Simulation summary

- TiNbMoRu4Ag (P4/mmm), 1 + 1 superlattice: PET-MAD-S 1.6 (machine-learned potential) shear modulus (Hill average) 88.66 GPa, Young's modulus (Hill average) 231.9 GPa, elastic constant C11 341.1 GPa, elastic constant C12 143.0 GPa, elastic constant C13 137.6 GPa, elastic constant C33 297.8 GPa